First-principles data

compound  symmetry  case  functional  work function [eV]
Fe2P-type Pt2Ge  P-62m  (10-10) surface, 11.8 Å film  GGA-PBE  5.0
Ni2Cu5(100)  #12  8.2 Å film  r²SCAN  4.6
Ag3Sb(100)  #59  7.2 Å film  GGA-PBE  4.6
ordered Mg0.75Cd0.25(111)  #221  12.5 Å film  r²SCAN  4.0